monoclinic NiCu3 [P2/m, monoclinic]
functional: DFT (r2SCAN)
mean interband ε2 from 800 to 2500 nm: 31

trigonal BaIrV2O8 [P-3, trigonal]
functional: DFT (r2SCAN)
electron density of states mass: 16 m_e
effective density of conduction states at 300 K: 1.6e+21 per cm³
distance to the next conduction band of its spin: 1.65 eV
hole mass: 5.0 m_e
hole density of states mass: 10 m_e
effective density of valence states at 300 K: 8.5e+20 per cm³

tetragonal Ca8Zn3CoSi8O28 [P-4, tetragonal]
functional: r²SCAN+U
bulk over shear modulus: 2.60
longitudinal sound speed: 6.64 km/s
transverse sound speed: 3.35 km/s
mean sound speed: 3.76 km/s
Debye temperature: 479 K
minimum lattice thermal conductivity: 1.4 W/(m K)

triclinic C12H13Br2N3Pd [P-1, triclinic]
functional: r²SCAN+rVV10
energy above hull: 235 meV/atom
cohesive energy: 4.73 eV/atom
density: 2.30 g/cm³

tetragonal KNa4CuO2Se [P4/mmm, tetragonal]
functional: DFT (r2SCAN)
nearest neighbours (Cu–O): 1.78 Å
nearest neighbours (Na–O): 2.34 Å
nearest neighbours (K–O): 2.58 Å
nearest neighbours (Na–Se): 3.20 Å

C7H5N3S2 [P21/c]
functional: r²SCAN+rVV10 shifted to the HSE06 gap
onset of direct absorption at 1 per μm: 2.93 eV
computed onset above band gap: 0.12 eV
onset of direct absorption at 10 per μm: 3.04 eV
direct absorption at 589 nm: 0.00 per μm
efficiency of an ideal solar cell 0.5 μm thick by direct absorption: 5.0 %

rhombohedral Rb4KCuSb2 [R-3m, rhombohedral]
functional: r²SCAN+rVV10
electrons per atom (filled shells, Sb 5s): 1.7
band centre from the valence band top (filled shells, Sb 5s): -7.91 eV
electrons per atom (filled shells, Sb 5p): 4.7
band centre from the valence band top (filled shells, Sb 5p): -0.90 eV

monoclinic CuCdAlS3 [Cm, monoclinic]
functional: DFT (r2SCAN)
bulk modulus: 76 GPa

Al2(CN2)3 [R-3c]
functional: DFT (r2SCAN)
distance to the next valence band: 0.00 eV

triclinic Ba3(BO3)Br3 [P-1, triclinic]
functional: hybrid DFT (HSE06)
computed band gap: 5.5 eV

cubic La2Pd2O7 [Fd-3m, cubic]
functional: r²SCAN shifted to the HSE06 gap
direct absorption at 589 nm: 0.00 per μm
efficiency of an ideal solar cell 0.5 μm thick by direct absorption: 7.1 %

triclinic C10H14CdN8O2 [P-1, triclinic]
functional: r²SCAN+rVV10
elastic constant (C45): 1.6 GPa
elastic constant (C46): -1.4 GPa
elastic constant (C56): 3.2 GPa